{"compound": "a 2-atom Nb cluster on bare Si(100), with buckled dimers (p(2×2))", "system": "lowest form found, unreacted with the surface", "method": "GGA-PBEsol", "remark": "the same calculation in r2SCAN+rVV10 missed its lab check; may include a change of the surface itself; rests on an intact structure that is metastable against reacting with the surface; the program warned about an electronic state", "binding energy per atom against free atoms (positive if bound) [eV]": 6.52}
{"compound": "Sb_2 on ML 1T-PtSe₂", "system": "lowest-energy isomer identified, without surface reaction", "method": "GGA-PBEsol", "remark": "the same calculation in r2SCAN+rVV10 missed its lab check", "binding energy per atom against free atoms (positive if bound) [eV]": 2.05}
{"compound": "6-atom Ir cluster on the bare m-ZrO₂(1̄11) surface", "system": "lowest-energy isomer identified, without surface reaction", "method": "HSE06+D3(BJ)//r²SCAN+rVV10", "remark": "the same calculation in r2SCAN+rVV10 missed its lab check; the program warned about an electronic state", "binding energy per atom against free atoms (positive if bound) [eV]": 4.75}
{"compound": "adsorbed platinum cluster of 3 atoms on clean RuO₂(110)", "system": "lowest-energy isomer identified, without surface reaction", "method": "GGA-PBEsol", "remark": "the same calculation in r2SCAN+rVV10 missed its lab check; the program warned about an electronic state; the slab's magnetism may be an artefact", "binding energy per atom against free atoms (positive if bound) [eV]": 4.68}
{"compound": "a 5-atom Pd cluster on α-cristobalite SiO2(101) with 4.9 F per nm²", "system": "lowest form found, unreacted with the surface", "method": "r²SCAN+rVV10", "remark": "this method missed its lab check", "binding energy per atom against free atoms (positive if bound) [eV]": 2.23}
{"compound": "4-atom Sn cluster on the clean buckled-dimer Ge(100)-p(2×2) surface", "system": "lowest-energy isomer identified, without surface reaction", "method": "rev-vdW-DF2", "remark": "the same calculation in r2SCAN+rVV10 missed its lab check; the program warned about an electronic state; the flat form isn't level", "binding energy per atom against free atoms (positive if bound) [eV]": 3.42}
{"compound": "Nb_6 cluster adsorbed on Rh(111)", "system": "lowest-energy isomer identified, without surface reaction", "method": "GGA-PBEsol", "remark": "the same calculation in r2SCAN+rVV10 missed its lab check; the program warned about an electronic state", "binding energy per atom against free atoms (positive if bound) [eV]": 7.44}
{"compound": "cluster of 2 Nb atoms on the clean W termination of WC(0001)", "system": "lowest-energy isomer identified, without surface reaction", "method": "GGA-PBEsol", "remark": "the same calculation in r2SCAN+rVV10 missed its lab check; the program warned about an electronic state", "binding energy per atom against free atoms (positive if bound) [eV]": 6.82}
{"compound": "a 6-atom Nb cluster on bare TiC(100)", "system": "lowest form found, unreacted with the surface", "method": "GGA-PBEsol", "remark": "the same calculation in r2SCAN+rVV10 missed its lab check; the program warned about an electronic state", "binding energy per atom against free atoms (positive if bound) [eV]": 6.62}